Simulation summary

triclinic ordered InP0.75Sb0.25 (No. 1), neutral Sb_{P} (site 1 of 3), 32-atom cell, from the pure elements; r2SCAN+rVV10 (remark: doubtful: it includes the strain energy of another functional's geometry); formation energy: 0.3 eV
tetragonal Nb2PtSi2 (No. 127), neutral V_{Si}, 30-atom cell, from the pure elements; PET-MAD-S 1.6 (machine-learned potential); formation energy: 1.7 eV
orthorhombic ZrRh8Sb2 (No. 71), neutral V_{Sb}, 33-atom cell, from the pure elements; r²SCAN; formation energy: 4.1 eV
rhombohedral YScSe2 (No. 160), neutral V_{Y}, 28-atom cell, from the pure elements; r2SCAN+SOC (remark: doubtful: it includes the strain energy of another functional's geometry); formation energy: 1.4 eV